Simulation summary

We ran HSE06 on r²SCAN geometries on a Ga atom (bonded to 5 O; 3.36 Å from the defect) at an O vacancy (charge +2; the missing O was bonded to 1 In, 1 Ga and 2 Zn; nearest metals Zn at 2.1 Å, Zn at 2.3 Å, In at 2.5 Å, Zn at 3.0 Å and Ga at 3.1 Å) in amorphous InGaZnO4 (cooled at 3 K/ps) (remark: such values missed their lab check; a learned potential made the glass; includes a lasting rearrangement of the glass) and found that its C_Q (e²qQ/h) of ⁷¹Ga is -6.6 MHz.

When a Ga atom (bonded to 4 O at 1.80 to 1.94 Å) in amorphous indium gallium zinc oxide with an atomic ratio of In:Ga:Zn = 2:1:1 (pristine, quenched model 4) is calculated with HSE06 on r²SCAN geometries (remark: such values missed their lab check; a learned potential made the glass), the C_Q (e²qQ/h) of ⁷¹Ga is -31.7 MHz.

We ran HSE06 on r²SCAN geometries on a Ga atom (bonded to 5 O; to 4 O without the defect; 2.54 Å from the defect) at interstitial H (charge -1; as a hydroxyl; nearest metals Ga at 2.5 Å, In at 2.6 Å, Ga at 2.8 Å, In at 3.2 Å and In at 3.3 Å) in amorphous In-Ga mixed oxide with a molar In-to-Ga ratio of 1:1 (remark: such values missed their lab check; a learned potential made the glass; metals trap two of the electrons, and in HSE06 such forms are almost never as stable as charge +1) and found that its C_Q (e²qQ/h) of ⁷¹Ga is -22.9 MHz.

When a Ga atom (bonded to 5 O; 2.33 Å from the defect) at interstitial H (charge -1; as a hydroxyl; nearest metals Ga at 2.3 Å, Ga at 2.6 Å, Ga at 2.7 Å, In at 2.8 Å and Ga at 3.1 Å) in amorphous In-Ga mixed oxide with a molar In-to-Ga ratio of 1:2 is calculated with LAK on r²SCAN geometries (remark: such values missed their lab check; a learned potential made the glass; metals trap two of the electrons, and in HSE06 such forms are almost never as stable as charge +1; includes a lasting rearrangement of the glass), the C_Q (e²qQ/h) of ⁷¹Ga is 26.3 MHz.

We ran HSE06 on r²SCAN geometries on a Ga atom (bonded to 4 O; 3.51 Å from the defect) at an O vacancy holding two H (charge +2; as one H on metal and a hydroxyl; the missing O was bonded to 2 In and 1 Ga; nearest metals Ga at 1.9 Å, In at 2.1 Å, In at 2.2 Å, Ga at 3.2 Å and Ga at 3.2 Å) in amorphous In-Ga-Zn oxide (In:Ga:Zn = 1:3:2) (remark: such values missed their lab check; a learned potential made the glass) and found that its C_Q (e²qQ/h) of ⁷¹Ga is 15.4 MHz.

We ran r²SCAN with semicore states on a Ga atom (bonded to 4 O at 1.82 to 1.88 Å) (the 3rd highest in coupling of 3 such) in a-Ga2O3 (pristine, quenched model 4) (remark: such values missed their lab check; a learned potential made the glass) and found that its C_Q (e²qQ/h) of ⁷¹Ga is -16.8 MHz.

When a Ga atom (bonded to 4 O at 1.81 to 1.88 Å) in amorphous indium gallium zinc oxide with an atomic ratio of In:Ga:Zn = 2:2:1 (pristine, quenched model 3) is calculated with r2SCAN (remark: such values missed their lab check; a learned potential made the glass), the C_Q (e²qQ/h) of ⁷¹Ga is -21.5 MHz and the EFG asymmetry parameter η is 0.27.

When a Ga atom (bonded to 5 O; 3.53 Å from the defect) at an O vacancy (charge 0; the missing O was bonded to 3 Ga; nearest metals Ga at 1.5 Å, Ga at 1.9 Å, Ga at 2.5 Å, Ga at 3.1 Å and Ga at 3.5 Å) in amorphous Ga-Zn mixed oxide with a molar Ga-to-Zn ratio of 5:1 is calculated with LAK on r²SCAN geometries (remark: such values missed their lab check; a learned potential made the glass; the sign means little, as η is near 1), the C_Q (e²qQ/h) of ⁷¹Ga is 9.1 MHz.

We ran r2SCAN on a Ga atom (bonded to 4 O; 3.86 Å from the defect) at an O vacancy holding one H (charge -1; as H on metal; the missing O was bonded to 1 In and 2 Ga; nearest metals Ga at 1.8 Å, Ga at 1.8 Å, In at 2.1 Å, Ga at 3.6 Å and Ga at 3.6 Å) in amorphous indium gallium zinc oxide with an atomic ratio of In:Ga:Zn = 2:3:1 (remark: such values missed their lab check; a learned potential made the glass; it may ionize in a larger cell; metals trap two of the electrons, and in HSE06 such forms are almost never as stable as charge +1) and found that its C_Q (e²qQ/h) of ⁷¹Ga is -26.1 MHz and its EFG asymmetry parameter η is 0.68.

We ran r2SCAN on a Ga atom (bonded to 5 O; 3.97 Å from the defect) at an O vacancy (charge +2; the missing O was bonded to 1 In, 1 Ga and 2 Zn; nearest metals Zn at 1.7 Å, In at 2.3 Å, Ga at 2.5 Å, Zn at 3.1 Å and Zn at 3.3 Å) in amorphous indium gallium zinc oxide with an atomic ratio of In:Ga:Zn = 1:1:2 (remark: such values missed their lab check; a learned potential made the glass; includes a lasting rearrangement of the glass) and found that its C_Q (e²qQ/h) of ⁷¹Ga is -11.0 MHz and its EFG asymmetry parameter η is 0.36.

We ran HSE06 on r²SCAN geometries on a Ga atom (bonded to 4 O at 1.85 to 1.92 Å) (the lower in coupling of 2 such) in amorphous In-Ga-Zn oxide (In:Ga:Zn = 4:2:3) (defect-free, quenched sample 2) (remark: such values missed their lab check; a learned potential made the glass) and found that its C_Q (e²qQ/h) of ⁷¹Ga is -21.6 MHz.

We ran r²SCAN with semicore states on a Ga atom (bonded to 4 O at 1.84 to 1.88 Å) in amorphous Ga-Zn mixed oxide with a molar Ga-to-Zn ratio of 2:1 (pristine, quenched model 1) (remark: such values missed their lab check; a learned potential made the glass) and found that its C_Q (e²qQ/h) of ⁷¹Ga is -6.7 MHz.

When a Ga atom (bonded to 5 O at 1.87 to 2.00 Å) in amorphous indium gallium zinc oxide with an atomic ratio of In:Ga:Zn = 1:2:1 (pristine, quenched model 3) is calculated with LAK on r²SCAN geometries (remark: such values missed their lab check; a learned potential made the glass), the C_Q (e²qQ/h) of ⁷¹Ga is -10.1 MHz.